First-principles data

Y$_2$ZrIr$_4$Ga$_3$ in P$\bar{4}$m2 by r2SCAN meta-GGA → energy of formation -0.85 eV/atom